Calculated properties

PBEsol run on CoPtCu10 in C2/m, monoclinic finished: density of states within about 0.4 eV of the Fermi energy = 0.581 states/eV per atom, spin polarization near the Fermi level = -42.81 %, modulus of rigidity (Hill average) = 62.95 GPa, Hill-averaged Young's modulus = 169.2 GPa, highest zone-center phonon frequency of the computed cell = 267.4 cm-1, maximum atom-resolved spin moment = 1.349 μ_B
HSE06 run on TiNbCuAl5 in P4/mmm, tetragonal (remark: doubtful: it includes the strain energy of another functional's geometry) finished: formation energy per atom = -0.29 eV atom⁻¹
PBEsol run on Fe5Sn in Cmmm, orthorhombic finished: lowest optical-branch frequency at the BZ center (negative for an imaginary mode) = 93.89 cm-1
HSE06 run on silicon carbide in P3m1, trigonal, +3% strain along the [11-20] axis, no transverse cell relaxation finished: calculated band gap = 2.38 eV; vs observed: unstrained SiC (phase not stated): band gap = 2.3 eV (298 K, one of two polymorphs)
HSE06 run on KCuCl2 in I-42d, tetragonal finished: volume = 25.5 Å3/atom
r2SCAN run on ScZr3C in Pm-3m, cubic, cell parameters taken from ScZr3O finished: average nearest-neighbour interatomic distance = 2.464 Å, C-site bond length averaged over the 6 nearest neighbours = 2.275 Å
PBEsol run on SrMgAuSi2 in I-4m2 finished: bulk resistivity at room temperature = 12.9 uOhm cm
HSE06+D3(BJ) run on sulfur trioxide in P21/c, monoclinic, ε_biax = +3% in the (010) plane, all other strains zero finished: calculated band gap = 7.79 eV